| crystal | space group | system | method | remark | result |
|---|---|---|---|---|---|
| Ti4NbCN4 | R3m | neutral Nb vacancy, 40-atom cell | optPBE-vdW | - | average DOS within approximately ±0.4 eV of the Fermi level 0.357 states/eV per atom |
| BaSr₃Pd | I4mm | (100) surface, 12.1 Å film | optPBE-vdW | - | E_vac − E_F 2.66 eV |
| YNiZn3 | P21/m | - | HSE06 | doubtful: it includes the strain energy of another functional's geometry | ΔE_f -0.31 eV atom⁻¹ |
| Bi₂WO₆ | P4₂/mnm | nitrogen substitutional on oxygen (2-fold site), 1 in 24 | r2SCAN+D3(BJ) | - | substitution energy 4.23 eV |